First-principles data

With DFT (r2SCAN), we obtain for a Zn atom (bonded to 4 O; 2.98 Å from the defect) at an O vacancy (charge +2; the missing O was bonded to 2 In and 2 Ga; nearest metals Ga at 2.2 Å, In at 2.3 Å, Ga at 2.3 Å, In at 2.7 Å and Zn at 3.0 Å) in non-crystalline InGaZnO₄ (remark: such values missed their lab check; a learned potential made the glass; includes a lasting rearrangement of the glass) a zinc-67 quadrupolar coupling C_Q of 34.3 MHz and an asymmetry η_Q of the quadrupole coupling tensor of 0.24.

Calculations on the gas-phase protolysis Al(CH3CH(CH3)O)(CH3)2 + HCOOH → Al(CH3CH(CH3)O)(HCOO)(CH3) + CH4 with r2SCAN-D4//ωB97X-D3(BJ) yield a ΔH of reaction at 298 K of -208.7 kJ mol⁻¹.